With ωB97M-V/SMD//B3LYP-D4, we obtain for the scission of the Si-N bond of SiF3-NHSiH3 (a Si3N4 model cluster) by H2PO4⁻ in aqueous solution (with 3 extra explicit water molecules and 1 M etchant, via an associative route) (remark: this method missed its lab check; ωB97M-V's Si-N barriers are far below those from measured etch rates) a Δ‡G at 25 °C (greatest increase from the reactants or any preceding local minimum) of 39.2 kJ/mol and a base-10 logarithm of the per-bond Eyring rate in s⁻¹ at 25 °C and an etchant concentration of 1 mol L⁻¹ of 5.9.
Calculations on Si–Si bond rupture in aqueous medium with OH⁻ as the etching species (silicon represented by the cluster Si(OH)3–SiH2OH) (with 3 extra explicit water molecules and 1 M etchant, via an associative route) with PBE0-D3(BJ)/SMD//B3LYP-D4 (remark: this method missed its lab check) yield a Δ‡G at 25 °C (greatest increase from the reactants or any preceding local minimum) of 53.1 kJ/mol and a base-10 logarithm of the per-bond Eyring rate in s⁻¹ at 25 °C and an etchant concentration of 1 mol L⁻¹ of 3.5.
Calculations on Si–Si bond rupture in aqueous medium with HF2⁻ as the etching species (silicon represented by the cluster Si(OH)3–SiH3) (1 further explicit water, etchant at 1 mol/L, associative path) with ωB97M-V/SMD//B3LYP-D4 (remark: this method missed its lab check; with so few waters the separated reactants lie too high, so the etchant seems too reactive) yield a Δ‡G at 25 °C (greatest increase from the reactants or any preceding local minimum) of 48.3 kJ/mol, a base-10 logarithm of the per-bond Eyring rate in s⁻¹ at 25 °C and an etchant concentration of 1 mol L⁻¹ of 4.3 and a base-10 logarithm of the second-order rate constant per bond in L/(mol·s) from the Eyring equation at 25 °C and infinite dilution of 4.3.
Calculations on attack of H2O2 on the oxidized tantalum nitride surface model TaO(OH)2-NHTaO(OH)2 in water that cleaves Ta–N and leaves O–O intact (3 additional explicit water molecules, 1 M etchant, pathway in which the metal first binds the incoming group) with PBE0-D3(BJ)/SMD//B3LYP-D4 (remark: this method missed its lab check; rough, as its top isn't a saddle; the metal has fewer neighbors than in many solids, so may react far more easily than its film; the metal may hold too few waters; ωB97M-V's barriers on metals are below measured ones; forms with a further bridge, which can be much lower, were left out) yield a Δ‡G at 25 °C (greatest increase from the reactants or any preceding local minimum) of 25.8 kJ/mol and a base-10 logarithm of the per-bond Eyring rate in s⁻¹ at 25 °C and an etchant concentration of 1 mol L⁻¹ of 8.3.
Calculations on OH⁻-mediated Ge–O bond scission in the GeO2 model cluster GeCl(OH)2-OGeH3 in water (1 M etchant, 3 more waters treated explicitly, associative channel, distinct from the lowest-lying path found) with ωB97M-V/C-PCM//B3LYP-D4 (remark: this method missed its lab check) yield a Δ‡G at 25 °C (greatest increase from the reactants or any preceding local minimum) of 76.1 kJ/mol.
With ωB97M-V/C-PCM//B3LYP-D4, we obtain for the TaO(OH)2-NHTaO(OH)2 + H3PO4 reaction in water (Ta–N cleavage, cluster model of an oxidized Ta nitride surface) (3 additional explicit water molecules, 1 M etchant, pathway in which the metal first binds the incoming group) (remark: this method missed its lab check; the metal has fewer neighbors than in many solids, so may react far more easily than its film; the metal may hold too few waters; ωB97M-V's barriers on metals are below measured ones; forms with a further bridge, which can be much lower, were left out) an effective activation Gibbs energy at 25 °C (maximum rise above the lowest preceding minimum, reactants and off-path minima included) of 91.4 kJ/mol and a base-10 logarithm of the per-bond Eyring rate in s⁻¹ at 25 °C and an etchant concentration of 1 mol L⁻¹ of -3.2.
Calculations on HF2⁻-mediated Ga–O bond scission in the Ga2O3 model cluster Ga(OH)F(H2O)-OGa(OH)2(H2O) in water (3 additional explicit water molecules, 1 M etchant, pathway in which the metal first binds the incoming group) with LC-ωPBE-D3(BJ)/SMD//B3LYP-D4 (remark: this method missed its lab check; the metal has fewer neighbors than in many solids, so may react far more easily than its film; the metal may hold too few waters; ωB97M-V's barriers on metals are below measured ones; forms with a further bridge, which can be much lower, were left out) yield a Δ‡G at 25 °C (greatest increase from the reactants or any preceding local minimum) of 35.9 kJ/mol and a base-10 logarithm of the per-bond Eyring rate in s⁻¹ at 25 °C and an etchant concentration of 1 mol L⁻¹ of 6.5.
Calculations on Si–Si bond cleavage by water in the Si cluster model SiH2(OH)-Si(OH)3 in the aqueous phase (3 additional explicit water molecules, pure water, associative mechanism) with ωB97M-V/C-PCM//B3LYP-D4 (remark: this method missed its lab check) yield a Δ‡G at 25 °C (greatest increase from the reactants or any preceding local minimum) of 115.9 kJ/mol and a log10(k_Eyring/s⁻¹) per bond at 25 °C in pure water of -7.5.
Calculations on the aqueous cleavage of the Si-C bond of Si(CH2SiH3)2(OH)-CH2SiH3 (a cluster model of SiC or SiCO) by acid hydrolysis with H3O⁺ (3 further explicit waters, etchant at 1 mol/L, dissociative path) with ωB97M-V/SMD//B3LYP-D4 (remark: this method missed its lab check; probably too high, as the hydronium must stay beside the bond) yield a Δ‡G at 25 °C (greatest increase from the reactants or any preceding local minimum) of 156.3 kJ/mol, a base-10 logarithm of the per-bond Eyring rate in s⁻¹ at 25 °C and an etchant concentration of 1 mol L⁻¹ of -14.6 and a base-10 logarithm of the second-order rate constant per bond in L/(mol·s) from the Eyring equation at 25 °C and infinite dilution of -14.6.
With PBE0-D3(BJ)/SMD//B3LYP-D4, we obtain for the aqueous cleavage of the Si-Si bond of Si(OSiH3)3-SiH3 (a cluster model of silicon under its native oxide) by HF (3 further explicit waters, etchant at 1 mol/L, associative path) (remark: this method missed its lab check) a Δ‡G at 25 °C (greatest increase from the reactants or any preceding local minimum) of 104.9 kJ/mol and a base-10 logarithm of the per-bond Eyring rate in s⁻¹ at 25 °C and an etchant concentration of 1 mol L⁻¹ of -5.6.
Calculations on the aqueous cleavage of the Si-H bond of Si(OH)-H on an edge of a ten-atom cage cut from silicon and capped with H, as on a (100) face (a cluster model of silicon) by HF (with 3 extra explicit water molecules and 1 M etchant, via an associative route) with ωB97M-V/SMD//B3LYP-D4 (remark: this method missed its lab check) yield a Δ‡G at 25 °C (greatest increase from the reactants or any preceding local minimum) of 65.5 kJ/mol, a base-10 logarithm of the per-bond Eyring rate in s⁻¹ at 25 °C and an etchant concentration of 1 mol L⁻¹ of 1.3 and a base-10 logarithm of the second-order rate constant per bond in L/(mol·s) from the Eyring equation at 25 °C and infinite dilution of 1.3.
Calculations on the Zr(OH)3-NHZr(OH)3 + HCl reaction in water (Zr–N cleavage, cluster model of an oxidized Zr nitride surface) (via initial addition of the incoming ligand to the metal, 1 M etchant as a preformed complex, 3 added explicit waters) with LC-ωPBE-D3(BJ)/SMD//B3LYP-D4 (remark: this method missed its lab check; rough, as its top isn't a saddle; the metal has fewer neighbors than in many solids, so may react far more easily than its film; the metal may hold too few waters; ωB97M-V's barriers on metals are below measured ones; forms with a further bridge, which can be much lower, were left out) yield a Δ‡G at 25 °C (greatest increase from the reactants or any preceding local minimum) of 68.2 kJ/mol and a decadic logarithm of the Eyring–Polanyi rate per bond in s⁻¹ at 25 °C with the pre-formed etchant complex at 1 mol dm⁻³ of 0.8.
Calculations on the H3O⁺-assisted cleavage of the Si–N bond of Si(NH2)3-NHSi(NH2)3 (a Si3N4 model cluster) by HF in water (3 more waters included explicitly, 1 mol dm⁻³ etchant with its components already associated, proceeds associatively) with r²SCAN-D4/SMD//B3LYP-D4 (remark: this method missed its lab check; probably overstates the barrier, as another protonated group would leave first; ωB97M-V's Si-N barriers are far below those from measured etch rates) yield a Δ‡G at 25 °C (greatest increase from the reactants or any preceding local minimum) of 53.8 kJ/mol and a decadic logarithm of the Eyring–Polanyi rate per bond in s⁻¹ at 25 °C with the pre-formed etchant complex at 1 mol dm⁻³ of 3.4.
With LC-ωPBE-D3(BJ)/SMD//B3LYP-D4, we obtain for the aqueous oxidation of the Si-Si bond of Si(SiH3)F2-SiH3 (a cluster model of silicon) by H2SO5 (3 further explicit waters, etchant at 1 mol/L, its parts already together, multistep oxidation) (remark: this method missed its lab check) a Δ‡G at 25 °C (greatest increase from the reactants or any preceding local minimum) of 89.6 kJ/mol and a decadic logarithm of the Eyring–Polanyi rate per bond in s⁻¹ at 25 °C with the pre-formed etchant complex at 1 mol dm⁻³ of -2.9.
With ωB97M-V/C-PCM//B3LYP-D4, we obtain for aqueous-phase Si–N bond scission by HF + H3O⁺ in the SiCN model cluster Si(NH2)3-N(CH3)2 (explicit solvation by 3 extra waters, 1 molar etchant in preassociated form, associative channel, distinct from the lowest channel identified) (remark: this method missed its lab check; ωB97M-V's Si-N barriers are far below those from measured etch rates) a Δ‡G at 25 °C (greatest increase from the reactants or any preceding local minimum) of 51.4 kJ/mol.
Calculations on the breaking of the Sn-O bond in a cluster model of SnO2, Sn(OH)3-OSn(OH)3, on reaction with F⁻ in the aqueous phase (3 additional explicit water molecules, 1 M etchant, pathway in which the metal first binds the incoming group) with PBE0-D3(BJ)/SMD//B3LYP-D4 (remark: this method missed its lab check; another path, with a much lower barrier, may be taken instead; the metal has fewer neighbors than in many solids, so may react far more easily than its film; the metal may hold too few waters; ωB97M-V's barriers on metals are below measured ones; forms with a further bridge, which can be much lower, were left out) yield a Δ‡G at 25 °C (greatest increase from the reactants or any preceding local minimum) of 35.7 kJ/mol and a base-10 logarithm of the per-bond Eyring rate in s⁻¹ at 25 °C and an etchant concentration of 1 mol L⁻¹ of 6.5.
Calculations on the aqueous cleavage of the Si-O bond of SiF3-OB(OH)3⁻ (a cluster model of borosilicate glass) by F⁻ (with 3 extra explicit water molecules and 1 M etchant, via an associative route) with PBE0-D3(BJ)/SMD//B3LYP-D4 (remark: this method missed its lab check; continuum solvation is poor at so high a charge) yield a Δ‡G at 25 °C (greatest increase from the reactants or any preceding local minimum) of 49.1 kJ/mol and a base-10 logarithm of the per-bond Eyring rate in s⁻¹ at 25 °C and an etchant concentration of 1 mol L⁻¹ of 4.2.
Calculations on the aqueous cleavage of the Si-H bond of Si(SiH3)(NH2)(OH)-H (a cluster model of silicon with nitrogen) by HF2⁻ (3 further explicit waters, etchant at 1 mol/L, an alternative to the lowest path found, associative path) with r²SCAN-D4/SMD//B3LYP-D4 (remark: this method missed its lab check) yield a Δ‡G at 25 °C (greatest increase from the reactants or any preceding local minimum) of 73.9 kJ/mol.
Calculations on HF2⁻-mediated Si–Ge bond scission in the SiGe model cluster SiH2(OH)-Ge(GeH3)3 in water (with 3 extra explicit water molecules and 1 M etchant, via an associative route) with r²SCAN-D4/SMD//B3LYP-D4 (remark: this method missed its lab check; ωB97M-V's barriers for Ge and SiGe are far above those from measured etch rates) yield a Δ‡G at 25 °C (greatest increase from the reactants or any preceding local minimum) of 46.1 kJ/mol and a base-10 logarithm of the per-bond Eyring rate in s⁻¹ at 25 °C and an etchant concentration of 1 mol L⁻¹ of 4.7.
With LC-ωPBE-D3(BJ)/SMD//B3LYP-D4, we obtain for the aqueous cleavage of the In-O bond of In(OH)2(H2O)-OSi(OH)3 (a cluster model of a silicate of In) by OH⁻ (3 further explicit waters, etchant at 1 mol/L, hydrolysis) (remark: this method missed its lab check; the metal has fewer neighbors than in many solids, so may react far more easily than its film; the metal may hold too few waters; ωB97M-V's barriers on metals are below measured ones; forms with a further bridge, which can be much lower, were left out) a Δ‡G at 25 °C (greatest increase from the reactants or any preceding local minimum) of 20.3 kJ/mol and a base-10 logarithm of the per-bond Eyring rate in s⁻¹ at 25 °C and an etchant concentration of 1 mol L⁻¹ of 9.2.
With PBE0-D3(BJ)/SMD//B3LYP-D4, we obtain for the aqueous cleavage of the Ti-N bond of Ti(NH2)3-NHTi(NH2)3 (a cluster model of a nitrogen-rich nitride of Ti) by water (hydrolysis pathway, in pure water, 3 extra water molecules treated explicitly) (remark: this method missed its lab check; the metal has fewer neighbors than in many solids, so may react far more easily than its film; the metal may hold too few waters; ωB97M-V's barriers on metals are below measured ones; forms with a further bridge, which can be much lower, were left out) a Δ‡G at 25 °C (greatest increase from the reactants or any preceding local minimum) of 28.6 kJ/mol and a log10(k_Eyring/s⁻¹) per bond at 25 °C in pure water of 7.8.
With PBE0-D3(BJ)/SMD//B3LYP-D4, we obtain for the scission of the Si-N bond of Si(OH)3-NH2 (a Si3N4 model cluster) by H2PO4⁻ in aqueous solution (with 3 extra explicit water molecules and 1 M etchant, via an associative route) (remark: this method missed its lab check; ωB97M-V's Si-N barriers are far below those from measured etch rates) a Δ‡G at 25 °C (greatest increase from the reactants or any preceding local minimum) of 28.8 kJ/mol and a base-10 logarithm of the per-bond Eyring rate in s⁻¹ at 25 °C and an etchant concentration of 1 mol L⁻¹ of 7.7.
Calculations on the breaking of the Si–N bond by an aqueous F⁻ ion in a Si(OSiH3)3-NHSiH3 cluster representing silicon oxynitride (with 3 extra explicit water molecules and 1 M etchant, via an associative route) with LC-ωPBE-D3(BJ)/SMD//B3LYP-D4 (remark: this method missed its lab check; ωB97M-V's Si-N barriers are far below those from measured etch rates) yield a Δ‡G at 25 °C (greatest increase from the reactants or any preceding local minimum) of 81.0 kJ/mol and a base-10 logarithm of the per-bond Eyring rate in s⁻¹ at 25 °C and an etchant concentration of 1 mol L⁻¹ of -1.4.
With ωB97M-V/SMD//B3LYP-D4, we obtain for the reaction of the SiO2 model cluster Si(OH)F2-OSi(OH)3 with HF2⁻ and NH4⁺ in water that breaks the Si–O bond (3 further explicit waters, etchant at 1 mol/L, its parts already together, a second alternative to the lowest path found, associative path) (remark: this method missed its lab check) a Δ‡G at 25 °C (greatest increase from the reactants or any preceding local minimum) of 38.2 kJ/mol.